Calculated properties

Task: estimate the r²SCAN+rVV10 result for alphaII-vanadyl phosphate.
Answer: K<sub>0</sub> 56 GPa

Task: estimate the r²SCANh result for Ca<sub>2</sub>IP<sub>3</sub> [C2/c, #15].
Answer: calculated electronic band gap 1.59 eV